Simulation summary

- A15 Mo3Al (Pm-3n): PBEsol+DMFT max. long-lived d moment (PM state) 0.049 μ_B, largest instantaneous d-electron local moment 1.755 μ_B, quasiparticle mass enhancement 1.103
- Fe1 Hg1 N1 Ni2 (P4/mmm), in the FeNi2ZnN lattice: PBEsol+DMFT max. long-lived d moment (PM state) 1.848 μ_B, largest instantaneous d-electron local moment 2.300 μ_B, quasiparticle mass enhancement 4.044
- MgZrRhAl (F-43m): PBEsol+DMFT max. long-lived d moment (PM state) 0.000 μ_B, largest instantaneous d-electron local moment 1.201 μ_B
- Ge1 Pt1 Ti1 (P-6m2): PBEsol+DMFT max. long-lived d moment (PM state) 0.152 μ_B, largest instantaneous d-electron local moment 1.632 μ_B, quasiparticle mass enhancement 1.159
- L12 TiPd3 (Pm-3m): PBEsol+DMFT max. long-lived d moment (PM state) 0.198 μ_B, largest instantaneous d-electron local moment 1.603 μ_B, quasiparticle mass enhancement 1.218
- Co2AlSi2 (P-3m1): PBEsol+DMFT max. long-lived d moment (PM state) 0.021 μ_B, largest instantaneous d-electron local moment 1.285 μ_B, quasiparticle mass enhancement 1.184
- TaZrCrRu (P4mm), on the lattice of TaNbCrRu: PBEsol+DMFT max. long-lived d moment (PM state) 0.439 μ_B, largest instantaneous d-electron local moment 1.927 μ_B, quasiparticle mass enhancement 1.304
- Co1 Ni1 Zr4 (I422): PBEsol+DMFT max. long-lived d moment (PM state) 0.156 μ_B, largest instantaneous d-electron local moment 1.438 μ_B, quasiparticle mass enhancement 1.087
- Hf2V3Pt (R-3m): PBEsol+DMFT max. long-lived d moment (PM state) 0.239 μ_B, largest instantaneous d-electron local moment 1.914 μ_B, quasiparticle mass enhancement 1.252
- MnAu4 (I4/m): PBEsol+DMFT max. long-lived d moment (PM state) 3.942 μ_B, largest instantaneous d-electron local moment 4.022 μ_B
- Ca1 Mo2 O5 (P2_1/m): PBEsol+DMFT max. long-lived d moment (PM state) 0.141 μ_B, largest instantaneous d-electron local moment 1.608 μ_B, quasiparticle mass enhancement 1.103
- Mo2 Ru1 W3 (P4/mmm): PBEsol+DMFT max. long-lived d moment (PM state) 0.267 μ_B, largest instantaneous d-electron local moment 1.697 μ_B, quasiparticle mass enhancement 1.152
- RuGa2 (Fddd), +0.75% biaxial strain in the (001) plane: PBEsol+DMFT max. long-lived d moment (PM state) 0.000 μ_B, largest instantaneous d-electron local moment 1.465 μ_B
- 1T-VSe2 (P-3m1), +1.6% biaxial strain in the (0001) plane: PBEsol+DMFT max. long-lived d moment (PM state) 0.694 μ_B, largest instantaneous d-electron local moment 1.947 μ_B, quasiparticle mass enhancement 1.661
- CoBiS (Pmn21): PBEsol+DMFT max. long-lived d moment (PM state) 0.187 μ_B, largest instantaneous d-electron local moment 1.387 μ_B, quasiparticle mass enhancement 1.431
- Pd1 Se4 Te1 (C2/m): PBEsol+DMFT max. long-lived d moment (PM state) 0.043 μ_B, largest instantaneous d-electron local moment 0.958 μ_B, quasiparticle mass enhancement 1.023
- B2 La1 Ru1 Zn1 (I-4m2): PBEsol+DMFT max. long-lived d moment (PM state) 0.089 μ_B, largest instantaneous d-electron local moment 1.490 μ_B, quasiparticle mass enhancement 1.043
- Ba2 Rh2 Zn1 (R-3m): PBEsol+DMFT max. long-lived d moment (PM state) 0.077 μ_B, largest instantaneous d-electron local moment 1.054 μ_B, quasiparticle mass enhancement 1.093
- ilmenite-type sodium niobate, -2% (0001) biaxial strain: PBEsol+DMFT max. long-lived d moment (PM state) 0.018 μ_B, largest instantaneous d-electron local moment 1.365 μ_B
- Al1 Co2 Ge2 (P-3m1), +2% (0001) biaxial strain: PBEsol+DMFT max. long-lived d moment (PM state) 0.078 μ_B, largest instantaneous d-electron local moment 1.329 μ_B, quasiparticle mass enhancement 1.260
- Fe2 Nb1 Ni1 (P4/mmm), under an applied pressure of 2.5 GPa: PBEsol+DMFT max. long-lived d moment (PM state) 0.910 μ_B, largest instantaneous d-electron local moment 1.966 μ_B, quasiparticle mass enhancement 2.168
- half-Heusler YNiSb: PBEsol+DMFT max. long-lived d moment (PM state) 0.000 μ_B, largest instantaneous d-electron local moment 0.948 μ_B
- Mn1 Ni4 (Immm): PBEsol+DMFT max. long-lived d moment (PM state) 3.457 μ_B, largest instantaneous d-electron local moment 3.635 μ_B
- MoRuIrO6 (P3m1): PBEsol+DMFT max. long-lived d moment (PM state) 1.820 μ_B, largest instantaneous d-electron local moment 2.164 μ_B